We ran PBE0-D3(BJ)//ωB97X-D3(BJ) on the gas-phase dissociative ionization e⁻ + RuMe(CO) → RuMe + CO⁺ + 2 e⁻ (remark: not checked against measurements) and found that its thermochemical threshold energy at 0 K is 16.15 eV. When the reaction O-H* + Ru(EtCp)(NC4H4) → O-Ru(EtCp)* + pyrrole (Ru(EtCp)(NC4H4) = (ethylcyclopentadienyl)(pyrrolyl)ruthenium) on amorphous TiO₂ surface bearing 4.1 OH groups per nm² (surface cell area 1.46 nm²) is calculated with rev-vdW-DF2//r2SCAN+rVV10 (remark: not checked against measurements; one patch of a glass that a learned potential made), the reaction energy (from the separated reactants to the adsorbed products) is -1.20 eV, the reaction energy (from the separated reactants to the separated products) is -0.33 eV, the reaction energy (from the separated reactants to the separated products, with the surface annealed) is -0.51 eV and the desorption energy of the gaseous product is 0.87 eV. We ran rev-vdW-DF2 on the reaction Cu(acac)2* → Cu(CH3C(O)CHC(CH2)O)(acac)* + H* on Al-terminated θ-CuAl2(001) (acac: acetylacetonate) (remark: this method puts whole depositions too far uphill; a bond is so stretched that an adsorbate may be little more than its pieces; the surface itself rearranges) and found that its reaction energy (each species adsorbed separately) is -0.73 eV. When an O atom (bonded to 4 Zn; 2.63 Å from the defect) at interstitial H (charge -1; as H on metal; nearest metals Ga at 1.6 Å, Zn at 2.0 Å, Zn at 2.1 Å, Zn at 3.2 Å and Zn at 3.3 Å) in amorphous In-Ga-Zn oxide (In:Ga:Zn = 1:3:6) is calculated with r²SCAN (remark: not checked against measurements; a learned potential made the glass; usually not the lowest form at this charge; without the cell's charged background, about 0.2 eV higher per unit of positive charge; with the core hole its sign may differ), the initial-state O 1s binding-energy shift (relative to its element's mean in the defect-free film) is 0.12 eV and the initial-state O 1s binding-energy shift (relative to the same atom without the defect) is -0.32 eV. When 2H-WS₂ (space group P63/mmc) with Ta replacing 3.12% of the W atoms (5.7×10²⁰ cm⁻³) (bulk layered compound, periodic impurities in the neutral charge state, lattice vectors from r2SCAN+rVV10 before doping, SOC off) is calculated with r2SCAN on r2SCAN+rVV10 geometries (remark: the same calculation in HSE06 missed its lab check), the optical effective mass along c (undoped host with as many holes in rigid bands) is 0.928 m_e and the optical effective mass perpendicular to c (undoped host with as many holes in rigid bands) is 0.704 m_e. When an O atom (bonded to 2 In and 1 Zn; 2.57 Å from the defect) at an O vacancy (charge +2; the missing O was bonded to 2 In and 1 Zn; nearest metals In at 2.1 Å, Zn at 2.2 Å, In at 2.3 Å, Zn at 2.9 Å and In at 2.9 Å) in amorphous oxide of In and Zn in the atomic ratio 1:1 is calculated with LAK on r2SCAN geometries (remark: such values missed their lab check; a learned potential made the glass), the quadrupole coupling C_Q of ¹⁷O is 5.29 MHz. When the elementary step CH₂CH* + * → CH₂C* + H* on NbSi₂(10-12) with Si termination is calculated with rev-vdW-DF2 (remark: not checked against measurements), the reaction energy (each species adsorbed separately) is -0.12 eV. When a C atom (in C2H5Zn; bonded to 2 H, C and Zn) of the adsorbed product of the step N-H* + ZnEt2 → N-ZnEt* + C2H6 on β-Si3N4(0001) with 6.0 NH2 and 6.0 NH per nm² (coverage 0.67 per nm²) is calculated with r2SCAN ΔSCF on r2SCAN+rVV10 geometries (remark: not checked against measurements; the product may have lower forms), the core-level C 1s binding-energy shift (relative to C bonded to 2 H, C and Zn in gaseous ZnEt2) is -2.00 eV, the initial-state part of the C 1s shift (relative to C bonded to 2 H, C and Zn in gaseous ZnEt2) is -0.88 eV and the final-state (screening) part of the C 1s shift (relative to C bonded to 2 H, C and Zn in gaseous ZnEt2) is -1.12 eV.